Simulation summary

InGaPAs (space group P3m1), neutral Ga-on-In antisite, 36-atom cell by PBE0@PBE => calculated widest gap near the Fermi level 1.562 eV, calculated gap between filled and empty levels 1.562 eV
AlIn2GaO6 (space group P-6m2) by optB88-vdW => calculated widest gap near the Fermi level 1.654 eV, calculated gap between filled and empty levels 1.654 eV